Computed values

Within DFT (LDA), a two-dimensional structure of VSiTe (space group P4/nmm) (3-layer stack) is found to have a DOS within ~0.2 eV of EF of 0.665 states/eV per atom.

The (010) face of V9Ir intermetallic (space group C2/m) (film 8.4 angstroms in thickness) was studied in DFT-PBEsol, where its DOS within ~0.2 eV of EF equals 1.211 states/eV per atom.